First-principles data

[HSE06 on r2SCAN geometries] InGaZnO₄ in the R3m structure with 25% Zr occupancy of the Zn positions (dopant density 3.1×10²¹ cm⁻³), crystalline, separate Ga and Zn layers, periodic dopants (q = 0), undoped r2SCAN cell, w/o SOC (remark: not checked against measurements; the valence band edge is ill-defined): shift on doping of the fourth-lowest level into which the valence band edge splits = 6.712 eV, spectral weight of the fourth-lowest level into which the valence band edge splits = 8.0 %